Formula & Space group & Functional & Remark & Mixing enthalpy with respect to P-3m1 Ba5Ta2Nb2O15 and P-3m1 Sr5Ta2Nb2O15 [meV atom⁻¹] \\
\hline
Ba3Sr2Ta2Nb2O15 & No. 156 & GGA-PBE & doubtful: it includes the strain energy of another functional's geometry & 9.332 \\
BaSr4Ta2Nb2O15 & P3m1 & GGA-PBE & doubtful: it includes the strain energy of another functional's geometry & -1.696 \\